Simulation summary

Ir(MeCp)(cod) adsorbed on Ir(211), cod: 1,5-cyclooctadiene
functional: RPBE//rev-vdW-DF2
remark: the same calculation in rev-vdW-DF2 missed its lab check
adsorption energy, with more negative values meaning stronger binding: -1.13 eV
formation energy, ΔE_form, using solid Ir, CH4 gas and H2 gas as references: 15.72 eV

SiH2 on an initially clean (100) surface of TiN, associative (non-dissociative) adsorption at 0.86 nm⁻²
functional: rev-vdW-DF2
remark: the same calculation in r2SCAN+rVV10 missed its lab check
Ead (negative values indicate attraction to the surface): -2.77 eV

W(CO)6 adsorbed on silicon (100)-(2×1) with one NH2 and one H on every dimer, the NH2 groups lined up on the same side of the row, associative (non-dissociative) adsorption at 0.85 nm⁻²
functional: RPBE-D3//r2SCAN+rVV10
remark: not checked against measurements
Ead (negative values indicate attraction to the surface): -0.41 eV

OH adsorbed on Si0.5Ge0.5(100), with OH on each dimer's Si and H on its Ge, on alternate sides of the row, associative (non-dissociative) adsorption at 0.82 nm⁻²
functional: HSE06-D3//r2SCAN+rVV10
remark: not checked against measurements; one random arrangement of the alloy; a bond of the surface opens
Ead (negative values indicate attraction to the surface): -3.02 eV

Al(acac)3 adsorbed on α-cristobalite SiO2(101) with 4.9 single silanols per nm², associative (non-dissociative) adsorption at 0.61 nm⁻²
functional: ωB97M-V//r2SCAN+rVV10
remark: the same calculation in r2SCAN+rVV10 missed its lab check
Ead (negative values indicate attraction to the surface): -1.53 eV

BuOH adsorbed on hydroxylated anatase TiO2(001), with 4.7 terminal OH per nm², associative (non-dissociative) adsorption at 0.78 nm⁻²
functional: r2SCAN+rVV10
remark: not checked against measurements; the real surface's reconstruction is left out
Ead (negative values indicate attraction to the surface): -1.02 eV

single O atom adsorbed on an a-Al2O3 slab bearing 7.2 OH per square nanometre, surface coverage 0.90 /nm²
functional: RPA@PBEsol//r2SCAN+rVV10
remark: not checked against measurements; one small patch, and a learned potential made the glass; the surface is metastable, as it has a lower form; at best metastable, as a reacted form is lower in r2SCAN+rVV10; a bond of the surface opens
Ead (negative values indicate attraction to the surface): -1.49 eV

SiCl4/C54-TiSi2(111) (Si-terminated)
functional: r2SCAN+rVV10//rev-vdW-DF2
remark: the same calculation in rev-vdW-DF2 missed its lab check
adsorption energy, with more negative values meaning stronger binding: -0.39 eV
energy of formation from HCl(g), SiH4(g) and H2(g): -3.71 eV

GaEt3 adsorbed on hydroxylated monoclinic ZrO2(-111), with 4.5 bridging OH per nm², associative (non-dissociative) adsorption at 0.75 nm⁻²
functional: rev-vdW-DF2//r2SCAN+rVV10
remark: not checked against measurements; a bond of the surface opens
Ead (negative values indicate attraction to the surface): -1.23 eV

HfCl4 on AlN(10-10) with each top-layer Al capped by one F and each top-layer N by one H, associative (non-dissociative) adsorption at 1.08 nm⁻²
functional: ωB97M-V//r2SCAN+rVV10
remark: not checked against measurements
Ead (negative values indicate attraction to the surface): -1.47 eV

Al(NMe2)3 adsorbed on bare Cu(111), associative (non-dissociative) adsorption at 0.67 nm⁻²
functional: r2SCAN+rVV10
remark: this method missed its lab check; counts from the monomer, though the vapour can be largely dimers
Ead (negative values indicate attraction to the surface): -2.09 eV

AlH2(Me-amd) on Ru(0001), Me-amd: N,N'-dimethylacetamidinate
functional: RPBE//rev-vdW-DF2
remark: the same calculation in rev-vdW-DF2 missed its lab check; some starts fell apart, so it may be short-lived
adsorption energy, with more negative values meaning stronger binding: -2.63 eV
formation energy relative to Al(s), CH4(g), NH3(g) and H2(g): 2.36 eV

NH3 on aminated monoclinic-phase HfO2(001), 3.8 μ₂-NH2 and 3.8 μ₂-OH per nm², associative (non-dissociative) adsorption at 0.95 nm⁻²
functional: ωB97M-V//r2SCAN+rVV10
remark: not checked against measurements; the surface is metastable, as it has a lower form
Ead (negative values indicate attraction to the surface): -0.97 eV

SiMe3(NMe2) adsorbed on bare β-Si3N4(0001), associative (non-dissociative) adsorption at 0.67 nm⁻²
functional: rev-vdW-DF2//r2SCAN+rVV10
remark: not checked against measurements; the surface is metastable, as it has a lower form; at best metastable, as a reacted form is lower in r2SCAN+rVV10
Ead (negative values indicate attraction to the surface): -2.22 eV

HfCl4 on a Ge(100)-(2×1) slab whose dimer atoms each carry one H, associative (non-dissociative) adsorption at 0.78 nm⁻²
functional: HSE06-D3//r2SCAN+rVV10
remark: not checked against measurements
Ead (negative values indicate attraction to the surface): -0.80 eV

O2 on an initially clean (110) surface of RuAl, associative (non-dissociative) adsorption at 1.00 nm⁻²
functional: r2SCAN+rVV10
remark: this method missed its lab check; at best metastable, as a reacted form is lower in r2SCAN+rVV10
Ead (negative values indicate attraction to the surface): -2.13 eV

AlMe3 adsorbed on amorphous Ta2O5 with 4.7 OH per nm², associative (non-dissociative) adsorption at 0.79 nm⁻²
functional: RPBE-D3//r2SCAN+rVV10
remark: not checked against measurements; one small patch, and a learned potential made the glass; counts from the monomer, though the vapour can be largely dimers; the surface is metastable, as it has a lower form
Ead (negative values indicate attraction to the surface): -1.66 eV

cyclo[CH2CH2CH2CH2CH2CH2CH2CH2] adsorbed on Al-terminated θ-CuAl2(001)
functional: RPBE//rev-vdW-DF2
remark: the same calculation in rev-vdW-DF2 missed its lab check
adsorption energy, with more negative values meaning stronger binding: 0.23 eV
E_f (vs. CH4(g), H2(g)): 7.03 eV

MoO2Cl2 adsorbed on Si-terminated Mo3Si(110)
functional: rev-vdW-DF2
remark: this method missed its lab check
adsorption energy, with more negative values meaning stronger binding: -2.97 eV
formation energy relative to Mo(s), HCl(g), H2O(g) and H2(g): -3.48 eV

HI surface species on an MoSi2(112) slab (tetragonal, Si-terminated)
functional: rev-vdW-DF2
remark: this method missed its lab check; some starts fell apart, so it may be short-lived
adsorption energy, with more negative values meaning stronger binding: -0.33 eV

Ir(EtCp)(cod) adsorbed on Si-terminated IrSi(011) (axes b < a < c), cod: 1,5-cyclooctadiene
functional: optB88-vdW//rev-vdW-DF2
remark: the same calculation in rev-vdW-DF2 missed its lab check
adsorption energy, with more negative values meaning stronger binding: -1.50 eV
formation energy, ΔE_form, using solid Ir, CH4 gas and H2 gas as references: 13.87 eV

octafluorocyclobutane adsorbed on 4H-SiC(0001), with one H on each top Si atom, associative (non-dissociative) adsorption at 1.02 nm⁻²
functional: r2SCAN+rVV10
remark: not checked against measurements
Ead (negative values indicate attraction to the surface): -0.26 eV

BCl3 on an isolated monolayer of WS2, associative (non-dissociative) adsorption at 0.72 nm⁻²
functional: RPBE-D3//r2SCAN+rVV10
remark: not checked against measurements
Ead (negative values indicate attraction to the surface): -0.39 eV

EtSH adsorbed on hydroxylated bixbyite In2O3(111), with 3.4 bridging OH per nm², associative (non-dissociative) adsorption at 0.56 nm⁻²
functional: rev-vdW-DF2//r2SCAN+rVV10
remark: not checked against measurements; at best metastable, as a reacted form is lower in r2SCAN+rVV10
Ead (negative values indicate attraction to the surface): -0.69 eV